WC predicts that the (11-20) face of calcium mercury iodide (CaHgI2) (R-3m) (slab thickness = 11.0 Å) has an EA of 1.9 eV.
TM predicts that vacancy-ordered double perovskite Rb2HfCl6(111) (Fm-3m) (slab thickness = 11.7 Å) has an EA of 2.7 eV.